First-principles data

Within OFR2, ScFeSi (scandium iron silicide) [P$\bar{6}$2m] is found to have an average DOS within approximately ±0.4 eV of the Fermi level of 0.695 states/eV per atom, a spin polarisation near the Fermi level of -11.10 % and a largest local spin magnetic moment μ$_{spin}$ of 0.423 μB.
A neutral gold vacancy ($\mathrm{V_{Au}}$) (next to 5 In and 1 Sb) in Au$_{4}$In$_{3}$Sb (gold indium antimonide) [I4/mmm] (32-atom supercell) was studied in OFR2 (remark: doubtful), where its average DOS within approximately ±0.4 eV of the Fermi level equals 0.352 states/eV per atom.
A neutral scandium vacancy ($\mathrm{V_{Sc}}$) (15-fold site) in Sc$_{10}$As$_{3}$Se$_{3}$ [P31m] (48-atom supercell) was studied in HSE, where its average DOS within approximately ±0.4 eV of the Fermi level equals 0.543 states/eV per atom.
In experiments on FePt3 (Pm-3m), the ordered moment is 3.3 μB (for Fe). L12 FePt$_{3}$ was studied in AM05 (remark: not the ground state), where its average DOS within approximately ±0.4 eV of the Fermi level equals 1.147 states/eV per atom, its spin polarisation near the Fermi level equals -41.43 % and its largest local spin magnetic moment μ$_{spin}$ equals 3.214 μB.